Cl replacing Si at the (131) twin boundary of C54-type TiSi2, 1.37 solute atoms per square nanometre, a-axis shortest, c-axis longest by DFT (r2SCAN) => minimum Cl–Ti separation 2.44 angstrom, minimum Cl–Si separation 2.75 angstrom, Bader charge of the Cl solute -0.78 e, solute-induced expansion normal to the boundary (relative to the clean boundary) 0.10 angstrom